crystal; space group; case; theory; remark; result; experiment
cubic perovskite BaZrO3; -; Ca_{Ba} center, sublattice concentration 1/7; DFT (LDA); -; ΔE_sub 0.7 eV; -
spinel CdIn2O4; Fd-3m; neutral In-on-Cd antisite, 28-atom cell; DFT-PBE; -; "calculated largest gap near EF 0.609 eV; calculated energy gap between occupied and unoccupied states 0.000 eV"; -
ordered Ge0.75Si0.25 (0 1 0) surface; Imm2; d_slab = 6.5 Å, hydrogen termination; DFT-PBE; -; E_vac − E_CBM 3.6 eV; -
ordered Zr0.25Ti0.75Si; Pm; neutral Ti_{Zr} center, cell size N_atoms = 32; revTPSS; -; DOS within ~0.4 eV of EF 0.407 states/eV per atom; -
Si2CGe; Pmn21; (100) surface, 3.4 Å film; PET-OMAD-S (machine-learned potential); -; surface energy γ 1.0 J/m²; -
CoFe; -; (010) film, about 10 Å thick ({110} on the underlying cubic axes), with Mn for the outermost Fe; DFT-PBEsol; -; net magnetization 2.3 μB/atom; -
Ce2NAs; -; (11-20) surface slab, around 8 Å in thickness, indices relative to the ordered structure's axes, outermost Ce exchanged for La; DFT-PBEsol; -; maximum local spin moment 0.497 μ_B; -
Zr2CN; Pm; Cl_{C} center (site 2 of 4), dopant: Cl, 12.5%; DFT-r2SCAN; -; DOS within ~0.4 eV of EF 0.321 states/eV per atom; -
ordered CuBr0.5Cl0.5; P-4m2; -; DFT-PBEsol; -; θD from elastic constants 190.3 K; -
beta-MoGe2; I4/mmm; -; DFT-PBE; -; "unit-cell edge length a 3.335 Å; lattice parameter c 8.286 Å"; a = 3.313, c = 8.195 Å (β, X-ray diffraction)
ordered Zn0.25Cd0.75O; P-43m; neutral V_{Cd} center, cell size N_atoms = 32; DFT-PBE; -; "total magnetization of the cell 1.996 μ_B; maximum local spin moment 0.248 μ_B"; -
WMo3Se8; P-6m2; neutral W-on-Mo antisite (site 1 of 2), 48-atom cell, from the pure elements; rev-vdW-DF2; doubtful: it includes the strain energy of another functional's geometry; formation enthalpy 0.2 eV; -
Ca4AlBi; P4mm; Sr_{Ca} center (5-fold site), sublattice concentration 1/16; SevenNet-l3i5 (machine-learned potential); -; ΔE_sub -0.2 eV; -
SiC3; P-4m2; -; GFN1-xTB (tight binding); -; highest Γ-point phonon frequency of the simulation cell 1026 1/cm; -
PtPdTe2S2; Pm; Cl_{Te} center (3-fold site), sublattice concentration 1/8; vdW-DF-cx; -; DOS within ~0.4 eV of EF 0.354 states/eV per atom; -
C; -; sheet; DFT-PBE; doubtful; vacuum work function 4.3 eV; -